DFT results

Ir3ZnGa2 (P4/mmm), Mg substituting for Zn, 1 in 4
functional: DFT (r2SCAN)
electronic density of states near the Fermi level (within about 0.4 eV): 0.187 states/eV per atom